{"formula": "R-3 MgPdF6(0001) on Fm-3m CaF2(111)", "xc": "r2SCAN+rVV10 with HSE06 band edges", "VBO (film relative to the substrate) [eV]": -0.73, "CBO (film relative to the substrate) [eV]": -5.99}
{"formula": "tetragonal CuAlSe₂ (101) on a tetragonal ZnGeAs₂ (101) substrate, fit 2", "xc": "HSE06", "remark": "this method missed its lab check", "VBO (film relative to the substrate) [eV]": -1.16, "CBO (film relative to the substrate) [eV]": 0.10}
{"formula": "orthorhombic PdSe₂ (001) on a cubic SiGe (110) substrate", "xc": "r2SCAN+rVV10 with HSE06 band edges", "VBO (film relative to the substrate) [eV]": 0.36}
{"formula": "rhombohedral NiBr₂ (0001) on an InSe (0001) (P6̄m2) substrate", "xc": "r2SCAN+rVV10 with HSE06 band edges", "VBO (film relative to the substrate) [eV]": -1.44, "CBO (film relative to the substrate) [eV]": 0.74}
{"formula": "zinc-blende AlSb (110) on a trigonal CaMg₂Sb₂ (101̄1) substrate", "xc": "r2SCAN+rVV10 with HSE06 band edges", "VBO (film relative to the substrate) [eV]": -0.15, "CBO (film relative to the substrate) [eV]": 0.23}
{"formula": "cubic CdSe (110) on a TiO₂ (101) (I4₁/amd) substrate", "xc": "r2SCAN+rVV10 with HSE06 band edges", "VBO (film relative to the substrate) [eV]": 2.37, "CBO (film relative to the substrate) [eV]": 0.17}
{"formula": "orthorhombic Si₂CN₄ (100) on an orthorhombic GeAsSe (001) substrate", "xc": "r2SCAN+rVV10 with HSE06 band edges", "VBO (film relative to the substrate) [eV]": -1.42, "CBO (film relative to the substrate) [eV]": 2.07}
{"formula": "rock-salt TmN (100) on a tetragonal Ag₂BaGeS₄ (001) substrate", "xc": "r2SCAN+rVV10 with HSE06 band edges", "remark": "4f levels left out", "VBO (film relative to the substrate) [eV]": 0.53, "CBO (film relative to the substrate) [eV]": -0.17}
{"formula": "I-42d AgInS2(110) on I-42d CdSiAs2(110), fit 3", "xc": "r2SCAN+rVV10 with dielectric-dependent hybrid r2SCAN band edges", "remark": "this method missed its lab check", "VBO (film relative to the substrate) [eV]": -0.91, "CBO (film relative to the substrate) [eV]": -0.69}
{"formula": "P3121 Te(10-10) on P21212 As2SO6(001)", "xc": "r2SCAN+rVV10 with HSE06 band edges", "VBO (film relative to the substrate) [eV]": 3.18, "CBO (film relative to the substrate) [eV]": -2.13}
{"formula": "sulvanite-type Cu₃VSe₄ (100) on a PbFCl-type NdSF (001) substrate", "xc": "r2SCAN+rVV10 with HSE06 band edges", "remark": "4f levels left out", "VBO (film relative to the substrate) [eV]": 1.18, "CBO (film relative to the substrate) [eV]": 0.82}
{"formula": "orthorhombic Si₂N₂O (110) on a hexagonal GaN (101̄0) substrate", "xc": "r2SCAN+rVV10 with HSE06 band edges", "VBO (film relative to the substrate) [eV]": -0.28, "CBO (film relative to the substrate) [eV]": 3.17}
{"formula": "P-4m2 InGaP2(112) [zincblende (110)] on P63mc GaN(11-20)", "xc": "r2SCAN+rVV10 with HSE06 band edges", "VBO (film relative to the substrate) [eV]": 1.35, "CBO (film relative to the substrate) [eV]": -0.07}
{"formula": "orthorhombic BaTiO₃ (010) on an orthorhombic Al₂TiO₅ (010) substrate", "xc": "r2SCAN+rVV10 with HSE06 band edges", "VBO (film relative to the substrate) [eV]": 0.40, "CBO (film relative to the substrate) [eV]": -0.81}
{"formula": "Fd-3m Si(111) on Fd-3m Ge(111)", "xc": "HSE06", "remark": "not checked against measurements", "VBO (film relative to the substrate) [eV]": -0.90, "CBO (film relative to the substrate) [eV]": -0.49, "lab value": "the interface of Si with Ge: valence band offset 0.83 eV (in size, film, Ge pseudomorphically strained on Si, X-ray photoelectron spectroscopy), conduction band offset 0.12 eV (Si's edge is the higher, 298 K, n-n heterojunction, Ge grown on cleaved Si, capacitance-voltage)"}
{"formula": "tetragonal Ga₂AsP (112) [zincblende (110)] on a tetragonal CuAlSe₂ (110) substrate, fit 2", "xc": "r2SCAN+rVV10 with HSE06 band edges", "remark": "not checked against measurements", "VBO (film relative to the substrate) [eV]": 0.50, "CBO (film relative to the substrate) [eV]": -0.05}
{"formula": "Pa-3 FeS2(100) on P-4m2 InGaP2(001) [zincblende (100)]", "xc": "r2SCAN+rVV10 with HSE06 band edges", "VBO (film relative to the substrate) [eV]": -0.99, "CBO (film relative to the substrate) [eV]": -0.53}
{"formula": "tetragonal ZnSnP₂ (100) on a cubic ZnS (100) substrate, fit 2", "xc": "HSE06", "remark": "not checked against measurements", "VBO (film relative to the substrate) [eV]": 1.64, "CBO (film relative to the substrate) [eV]": -0.04}
{"formula": "tetragonal ZnGeAs₂ (100) on a tetragonal AlGaAs₂ (001) [zincblende (100)] substrate, fit 3", "xc": "r2SCAN+rVV10 with dielectric-dependent hybrid r2SCAN band edges", "remark": "not checked against measurements", "VBO (film relative to the substrate) [eV]": 0.45, "CBO (film relative to the substrate) [eV]": -0.43}
{"formula": "rhombohedral InSe (0001) on a tetragonal AlInAs₂ (100) [zincblende (110)] substrate", "xc": "r2SCAN+rVV10 with HSE06 band edges", "VBO (film relative to the substrate) [eV]": -0.40, "CBO (film relative to the substrate) [eV]": -0.67}
{"formula": "cubic SiGe (110) on a cubic CdSe (110) substrate", "xc": "r2SCAN+rVV10 with HSE06 band edges", "VBO (film relative to the substrate) [eV]": 1.77, "CBO (film relative to the substrate) [eV]": 1.39}
{"formula": "F-43m InP(100) on I-42d CdSnP2(100), fit 2", "xc": "r2SCAN+rVV10 with dielectric-dependent hybrid r2SCAN band edges", "remark": "not checked against measurements", "VBO (film relative to the substrate) [eV]": -0.09, "CBO (film relative to the substrate) [eV]": 0.16}
{"formula": "orthorhombic GdAlO₃ (100) on a cubic In₂O₃ (110) substrate", "xc": "r2SCAN+rVV10 with HSE06 band edges", "remark": "4f levels left out", "VBO (film relative to the substrate) [eV]": -1.00, "CBO (film relative to the substrate) [eV]": 3.23}
{"formula": "chalcopyrite MgGeAs₂ (001) on a tetragonal MgSiAs₂ (001) substrate, fit 2", "xc": "r2SCAN+rVV10 with HSE06 band edges", "remark": "not checked against measurements", "VBO (film relative to the substrate) [eV]": 0.19, "CBO (film relative to the substrate) [eV]": -0.05}